Task: estimate the rev-vdW-DF2 result for the surface reaction RuOF4_ads → RuOF3_ads + F_ads on Ru(0001) with 11.8 × 10¹⁴ cm⁻² of preadsorbed F (slab cell with a surface area of 1.02 nm²).
Answer: ruthenium-fluorine distance in the activated complex (bond being broken) 2.63 Å, ν_imag of the transition state (magnitude, slab frozen) 49 cm^-1, net Bader charge of the adsorbate at the transition state -1.37 e and ZPE correction to the forward barrier -0.01 eV

Task: estimate the PBEsol ΔSCF on r²SCAN+rVV10 geometries result for a Cl atom (in Cl5W; bonded to W, and to Hf of the surface) of reacted WCl6 (split into Cl5W (on Hf and O) and Cl (on Hf)) on amorphous HfO2 with 6.7 OH groups/nm² (0.84 nm⁻² coverage) (remark: not checked against measurements; one small patch, and a learned potential made the glass; other products may be lower).
Answer: chemical shift ΔEb of the chlorine 2p3/2 binding energy relative to chlorine bonded to tungsten in WCl6 vapour -1.89 eV

Task: estimate the PBEsol with a finer k-mesh on r²SCAN+rVV10 geometries result for wurtzite Zn0.67Mg0.33O(0001) sandwiched between short-circuited N-terminated WN(0001) electrodes (monodomain layer 8 cation planes thick, lower-fraction cation ordered into zigzag chains, abrupt junctions, WN (NiAs prototype) strained to be commensurate with the layer) (remark: the same calculation in HSE06 missed its lab check; an electrode reconstructed; carriers spilled into the film in r2SCAN+rVV10, so barriers and fields reflect a pinned band edge, not the interface).
Answer: Φn (P pointing away from the interface) 1.75 eV, conduction-band offset from the electrode Fermi level (P toward the interface) 1.16 eV, hole Schottky barrier height with polarization pointing away from the interface -0.10 eV and EF − EV at the interface that the polarisation points towards 0.49 eV

Task: estimate the rev-vdW-DF2 result for Ag_Ti in C49-TiSi2(021) (Si termination, site depth 4.5 Å) (a < c < b setting) (remark: this method missed its lab check on pure metals; the real surface would probably be partly covered by its own adatoms).
Answer: E_f(Ag_Ti) with respect to solid Ag and Ti 4.12 eV

Task: estimate the DFT-r2SCAN result for near-interface oxygen vacancy in a-ZrO2/a-Al2O3 (0.6 Å into the amorphous ZrO2 from interface 1, total charge 0, reaction: the O vacancy + H2 → 2 H on its cations) (remark: one path at one site in one model; the H2 is bound to the site; an end point may not be fully relaxed; more than one step, with one saddle converged; not checked against measurements).
Answer: backward barrier 1.12 eV

Task: estimate the PBEsol on HSE06 geometries result for an Ir atom occupying an Al lattice site in wurtzite AlN (charge -2, spin 1, about C3v symmetry, nucleus: Ir with 4 N at 2.03 to 2.25 Å, part of the defect and with the most spin) (remark: transition-metal guests' couplings missed their lab check; much of the isotropic part may be the PAW potential's error; the PAW potential made test molecules' isotropic parts too large; the orbital term is left out, and may be large; the isotropic part lacks core polarization).
Answer: Fermi contact hyperfine coupling of ¹⁹³Ir -26.6 MHz

Q: What does RPBE//r²SCAN+rVV10 give for the reaction O-Mn(C5H5)* + N2H4 → O-Mn(NHNH2)* + CpH (co-reactant's ligand exchange; following O-H* + MnCp2 → O-Mn(C5H5)* + CpH; the grafted Mn is bonded to one O and one OH of the surface) on alpha-cristobalite SiO2 (101) surface, single silanol coverage 4.9 /nm² (in-plane supercell area 1.63 nm²) (remark: r2SCAN+rVV10 missed its lab check on barriers; the reference surface isn't in its lowest form)?
A: The activation energy with respect to the adsorbed reactant is 0.83 eV and the saddle-point energy relative to the separated reactants is 0.55 eV.

Task: estimate the DFT-HSE06 result for Cr on Si's site in zinc-blende SiGe (space group F-43m) (an ordered alloy, charge -1, spin 3/2, about C3v symmetry, nucleus: Ge with 4 Si at 2.40 to 2.41 Å, 6.06 Å from the atom with the most spin, mean of 6 alike) (remark: may be spin-contaminated).
Answer: spin density integrated over the atom's Voronoi cell -0.016 electrons, PAW-sphere s spin population of the atom -0.002 electrons, site-projected net spin of p character (PAW sphere) -0.009 electrons and d-orbital spin population in the atom's PAW sphere -0.001 electrons

Task: estimate the r²SCAN on r²SCAN+rVV10 geometries result for a Ga atom (in C2H6Ga; bonded to 2 C, and to 2 N of the surface) of the adsorbed product of the step N-H* + GaMe3 → N-GaMe2* + CH4 on (10-10)-oriented GaN whose outermost Ga atoms each carry one NH2 and whose outermost N atoms each carry one H (1.01 nm⁻² coverage) (remark: the product may have lower forms).
Answer: net Bader charge of the gallium atom in the ground state 1.41 e, net Bader charge of the core-ionized gallium atom, core-hole charge included 1.69 e and adsorbate Bader electron gain in the core-hole state (overstates charge transfer) 0.35

Q: What does DFT-PBEsol give for a solute F atom at the [001] symmetric tilt CSL boundary Σ17(410) in fcc Cu (one solute per 0.79 nm² of boundary area) (remark: the same calculation in r2SCAN missed its lab check)?
A: The energy change on moving the solute from a substitutional site in bulk Cu to the most stable segregation site is -1.08 eV.

Task: estimate the dielectric-dependent range-separated hybrid r²SCAN result for As_Se defect in a free-standing 1T-SnSe2 monolayer (remark: one charge is never the lowest in HSE06 (negative U); such values missed their lab check).
Answer: (0/-1) thermodynamic transition level above the valence band edge 1.23 eV, (0/-1) thermodynamic transition level below the conduction band edge 1.13 eV and ε(0/-1) vs. vacuum -5.82 eV

Q: What does DFT-r2SCAN give for a C substitutional complexed with a N substitutional in Ge-I (at the measured lattice, charge 0, C3v symmetry, atom: the defect's C, with 3 Ge as neighbours) (remark: the cell may be too small)?
A: The on-site force constant along the stiffest axis (all other atoms fixed) is 16.0 eV/Å², the on-site force constant along the intermediate principal axis (all other atoms fixed) is 16.0 eV/Å² and the on-site IFC (softest axis, other atoms fixed) is 4.13 eV/Å².

Q: What does optB86b-vdW on r²SCAN geometries give for vacancy-mediated Zr diffusion in CNb (space group Fm-3m) (substituting for Nb, as a complex with a vacant Nb site) (remark: not checked against measurements)?
A: The solute–vacancy binding energy (positive = attractive) is -0.04 eV.

Q: What does DFT-r2SCAN give for a freestanding 0.55 nm (001) film of Si2Zr (space group Cmcm) (3-atomic-layer-thick film) (remark: not checked against measurements)?
A: The per-atom excess energy E_exc vs. bulk (0 K) is 0.646 eV atom⁻¹ and the energy relative to bulk, normalised to the nominal surface area (T = 0 K) is 1.70 J m-2.

Q: What does optB88-vdW//rev-vdW-DF2 give for the reaction Co(Me-amd)2(g) + 7 CH3CH(CH3)OH(g) → Co(s) + 7 CH3C(CH3)O(g) + 2 N2(g) + 8 CH4(g) (Me-amd: N,N'-dimethylacetamidinate) (remark: this method missed its lab check, putting depositions too far uphill)?
A: The reaction energy without zero-point or thermal corrections is -2.44 eV, the reaction free energy at 200 °C with each gas at 1 bar is -9.91 eV, the reaction free energy at 300 °C with each gas at 1 bar is -11.25 eV and the reaction free energy at 400 °C with each gas at 1 bar is -12.57 eV.

Task: estimate the transition-state theory on PBEsol result for Ti/V(110) (single adatom) (remark: the same calculation in r2SCAN+rVV10 missed its lab check on barriers; only a scale, as the barrier is under 3 kT).
Answer: rate constant k_hop(250 °C) per path, easiest direction 3.6e+11 s⁻¹ and rate constant k_hop(400 °C) per path, easiest direction 6.1e+11 s⁻¹